Computed values

Task: estimate the HSE06 result for MnPtNi2N (P4/mmm).
Answer: density of states within about 0.4 eV of the Fermi level 0.229 states/eV per atom, spin polarisation near the Fermi level -16.83 % and largest spin moment on one atom 3.638 μB

Q: What does r²SCAN give for Y2CoNiIn4 (Amm2)?
A: The density of states within about 0.4 eV of the Fermi level is 0.636 states/eV per atom, the highest zone-centre vibration of the computed cell is 203.6 cm⁻¹ and the energy of mixing from YNiIn2 and YCoIn2 in the Cmcm structure is -1.273 meV/atom.

Q: What does HISS give for CuAg2 (Fmmm) (remark: doubtful: the cells may differ in a second way, such as a distortion that only some of them made, so their differences needn't come from the stated change)?
A: The density of states within about 0.4 eV of the Fermi level is 0.220 states/eV per atom.

Q: What does rVV10 give for PtGe3Se4Te4 (Cm)?
A: The density of states within about 0.4 eV of the Fermi level is 0.547 states/eV per atom, the shear modulus (Hill average) is 10.54 GPa, the Young's modulus (Hill average) is 28.49 GPa, the highest zone-centre vibration of the computed cell is 186.6 cm⁻¹, the Poisson's ratio (Hill average) is 0.351 and the longitudinal speed of sound in a polycrystal is 2.638 km/s.